Calculated properties

monoclinic IrNi3GeSi3 (Pm)
functional: SevenNet-0 (machine-learned potential)
remark: doubtful: it relaxed to a cell whose proportions differ from the given one's by over 8%
Voigt–Reuss–Hill shear modulus: 37.04 GPa
E_Hill: 103.6 GPa
Poisson's ratio from the Hill-averaged bulk and shear moduli: 0.398

monoclinic TiSnSSe3 (Cm), isolated sheet, 1-layer slab
functional: PBE+D3(BJ)
mean density of states in a window of roughly ±0.2 eV centred on E_F: 0.201 states/eV per atom